Calculated properties

CsFeGaF6 [P312, No. 149], neutral F vacancy (VF), simulation box of 27 atoms
functional: r2SCAN+rVV10
total spin moment m_s of the cell: 13 Bohr magnetons
highest spin magnetic moment among all atomic sites: 3.761 Bohr magnetons

BaSn2O3 [C2/c, No. 15], As on the O site (AsO) (site 2 of 2), 1 out of 18
functional: r2SCAN meta-GGA
total spin moment m_s of the cell: 1 Bohr magnetons
highest spin magnetic moment among all atomic sites: 0.231 Bohr magnetons

LiH2AsOF6 [Imma, No. 74], neutral H vacancy (VH), simulation box of 44 atoms
functional: GGA-PBEsol
total spin moment m_s of the cell: 1 Bohr magnetons

alpha-PbO2-type GeO2 [Pbcn, No. 60], Bi on the Ge site (BiGe), 1 out of 8
functional: vdW-DF2
remark: doubtful
total spin moment m_s of the cell: 0.256 Bohr magnetons
highest spin magnetic moment among all atomic sites: 0.048 Bohr magnetons

Ca2BiSbO6 [R-3], W substituting for Sb, 1 in 4
functional: HLE17
total spin moment m_s of the cell: 1.009 Bohr magnetons
highest spin magnetic moment among all atomic sites: 0.745 Bohr magnetons

CaV2O4 [I41/amd, No. 141], Cr on the vanadium site (Cr_V), 1 out of 8
functional: r2SCAN+rVV10
total spin moment m_s of the cell: 1 Bohr magnetons
highest spin magnetic moment among all atomic sites: 2.551 Bohr magnetons

ZnAl2Se4 [P-42m, No. 111], Cu on the Zn site (CuZn), 1 out of 8
functional: LC-ωPBE
total spin moment m_s of the cell: 1 Bohr magnetons
highest spin magnetic moment among all atomic sites: 0.399 Bohr magnetons

MgZrCo4 [F-43m, No. 216], In on the Mg site (InMg), 1 out of 4
functional: GGA-PBEsol
remark: doubtful
total spin moment m_s of the cell: 11.86 Bohr magnetons

scheelite-type ZrSiO4, As on the O site (AsO), 1 out of 16
functional: AM05
total spin moment m_s of the cell: 1 Bohr magnetons
highest spin magnetic moment among all atomic sites: 0.305 Bohr magnetons

InAlPSb [Pmm2, No. 25], neutral P-on-In antisite (PIn) (site 2 of 3), simulation box of 24 atoms
functional: mTASK
total spin moment m_s of the cell: 0.000 Bohr magnetons
highest spin magnetic moment among all atomic sites: 0.002 Bohr magnetons

Bi2Sb2Se3Te3 [C2/m], neutral Sb vacancy, 30-atom cell
functional: rVV10
remark: doubtful: the moment doesn't fit the electron count, so bands are partly filled on this k-mesh
total spin moment m_s of the cell: 1.213 Bohr magnetons
highest spin magnetic moment among all atomic sites: 0.151 Bohr magnetons

CaGa4O7 [C2/c, No. 15], P on the O site (PO) (site 1 of 4), 1 out of 14
functional: r2SCAN+D3(BJ)-ATM
remark: doubtful: the k-mesh, or the interpolation on it, may be too coarse
total spin moment m_s of the cell: 0.500 Bohr magnetons
highest spin magnetic moment among all atomic sites: 0.199 Bohr magnetons

Mg3CdZn3O7 [Cm, No. 8], neutral Zn vacancy (VZn) (site 3 of 3), simulation box of 28 atoms
functional: DFT-LDA
total spin moment m_s of the cell: 2 Bohr magnetons
highest spin magnetic moment among all atomic sites: 0.431 Bohr magnetons

MnC6N6H8O2 [C2/m, No. 12], neutral O vacancy (VO), simulation box of 46 atoms
functional: r2SCAN+rVV10
total spin moment m_s of the cell: 10 Bohr magnetons
highest spin magnetic moment among all atomic sites: 4.368 Bohr magnetons

ThP2S6 [P42/m, No. 84], neutral P vacancy (VP), simulation box of 36 atoms
functional: r2SCAN+D3(BJ)-ATM
total spin moment m_s of the cell: 1 Bohr magnetons
highest spin magnetic moment among all atomic sites: 0.244 Bohr magnetons

Na3MoCl6 [P-31c], neutral Cl vacancy, 40-atom cell
functional: BEEF-vdW
total spin moment m_s of the cell: 13 Bohr magnetons
highest spin magnetic moment among all atomic sites: 3.098 Bohr magnetons

TiCoNiZn [F-43m, No. 216], Ir on the Co site (IrCo), 1 out of 8
functional: MVS
remark: doubtful
total spin moment m_s of the cell: 7.981 Bohr magnetons
highest spin magnetic moment among all atomic sites: 1.112 Bohr magnetons

β-Ga2O3 [C2/m, No. 12], Ni on the Ga site (NiGa) (6-fold site), with 25% nickel
functional: r2SCAN meta-GGA
total spin moment m_s of the cell: 1 Bohr magnetons
highest spin magnetic moment among all atomic sites: 0.932 Bohr magnetons

Cs2ThBr5I [I4mm, No. 107], neutral H interstitial defect (H_i), simulation box of 36 atoms
functional: r2SCAN meta-GGA
total spin moment m_s of the cell: 1 Bohr magnetons
highest spin magnetic moment among all atomic sites: 0.824 Bohr magnetons

zinc-blende SiC, Cl on the C site (ClC), 1 out of 27
functional: AM05
remark: doubtful
total spin moment m_s of the cell: 0.006 Bohr magnetons
highest spin magnetic moment among all atomic sites: 0.000 Bohr magnetons

pyrite-type PbO2, Zn on the Pb site (ZnPb), with 12.5% zinc
functional: PBEsol+SOC
total spin moment m_s of the cell: 2.074 Bohr magnetons
highest spin magnetic moment among all atomic sites: 0.214 Bohr magnetons
largest absolute orbital contribution to an atom's magnetic moment: 0.007 Bohr magnetons

FrRb3Se2 [P-4m2, No. 115], neutral Rb vacancy (VRb) (site 3 of 3), simulation box of 24 atoms
functional: MS-B86bl
total spin moment m_s of the cell: 1 Bohr magnetons
highest spin magnetic moment among all atomic sites: 0.112 Bohr magnetons

SiO2 [Cc, No. 9], Ag on the Si site (AgSi) (site 2 of 2), 1 out of 12
functional: r2SCAN+D3(BJ)
remark: doubtful: the cell isn't fully relaxed
total spin moment m_s of the cell: 3 Bohr magnetons
highest spin magnetic moment among all atomic sites: 0.801 Bohr magnetons

Ti2Ta2Co [I4/mmm, No. 139], neutral Ta-on-Co antisite (TaCo), simulation box of 25 atoms
functional: HSE06 hybrid DFT
remark: doubtful: the result may have an error that comes from the set-up or the analysis
total spin moment m_s of the cell: 0.646 Bohr magnetons